Computed values

| compound | symmetry | case | measured | functional | remark | net spin moment [μB/atom] |
|---|---|---|---|---|---|---|
| 1T-VSe2 | - | +0.8% (0001) biaxial strain | - | r2SCAN+D3(BJ)+SOC | - | 0.36 |
| CoGe2I6 | C2/m | - | - | r2SCAN+rVV10 | - | 0.33 |
| CrMo2Ru6Si3 | Immm | - | - | r2SCAN | doubtful: it relaxed to a cell whose proportions differ from the given one's by over 8% | 0.42 |
| Ru2Co | C2/c | - | - | LDA | - | 0.00 |
| LaIrCo2 | R-3m | in the unit cell of LaFeCo2 | - | optPBE-vdW | - | 0.43 |
| FePd2Cu | P4/mmm | -1.5% axial strain in the [001] direction | - | r2SCAN+rVV10 | - | 0.94 |
| MnNbAl | P63/mmc | - | - | PBEsol | - | 0.67 |
| Sr4ZnCuO6 | C2/m | - | - | PBEsol | - | 0.08 |
| ScSbNi2O6 | R3 | biaxially strained by -1.5% in the (11-20) plane, cell otherwise fixed | - | EV93 | not the ground state | 0.40 |
| TiCr3Al2 | P4/mmm | - | - | MS1 | - | 1.23 |
| Mn2P | P4/nmm | - | - | PBEsol | not the ground state | 1.26 |
| FeNiP | P-62m | shear strain of +5.4% between the [11-20] and [0001] directions | - | MS0 | - | 0.62 |
| VSi4C5 | P3m1 | - | - | PBEsol | - | 0.05 |
| CrGeF6 | P-1 | in the unit cell of CuGeF6 | - | HISS | - | 0.50 |
| Pd6FeCoAg4 | I4/mmm | - | - | rVV10 | not the ground state | 0.50 |
| VInO3 | R-3 | - | - | HSE06 | - | 0.40 |
| Y3Co2Ga | P4/mmm | -2.25% (001) biaxial strain | - | HSE06 | - | 0.23 |
| Ca2MoCuN2 | Pmmm | - | - | PBEsol | doubtful: two programs disagree under PBEsol | 0.29 |
| MnFe3 | Pm-3m | - | - | r2SCAN | - | 3.03 |
| CoNi | R-3m | - | Co0.5Ni0.5 (alloy, Fm-3m): saturation moment per atom = 1.14 μB | TM | - | 1.18 |
| Co2IrSi3 | P4/mmm | in the unit cell of Ru2IrSi3 | - | BLYP | - | 0.20 |
| Ag2CrInO4 | C2/m | - | - | LDA | not the ground state | 0.00 |
| Mn2CoZn | P4mm | +1.5% (100) biaxial strain | - | PBEsol | doubtful | 0.36 |
| FrOsF6 | R-3m | -1% biaxial strain in the (10-10) plane | - | r2SCANh | - | 0.38 |
| Ba2Cu2CoO2S2 | I4/mmm | - | - | r2SCAN | - | 0.29 |
| Ba2LaRuO6 | P-1 | +0.5% (100) biaxial strain | - | r2SCAN | not the ground state | 0.30 |
| FeCo2AlC | P4/mmm | - | - | revTPSS | - | 0.28 |
| Er3InO | Pm-3m | - | - | PBEsol | - | 1.43 |
| Ni3Co | Pm-3m | in the unit cell of Ni3Sn | unstrained Co0.25Ni0.75 (alloy, Fm-3m): saturation moment per atom = 0.89 μB | r2SCAN | - | 1.09 |
| Sr2CoZnO2Se2 | P3m1 | -0.5% axial strain in the [11-20] direction | - | v2-sregTM | not the ground state | 0.37 |
| Ti3Ag4 | I4/mmm | - | - | AM05 | - | 0.09 |
| Fe3Ge | Pm-3m | - | saturation moment per atom = 1.65 μB (cubic) | AM05 | - | 1.56 |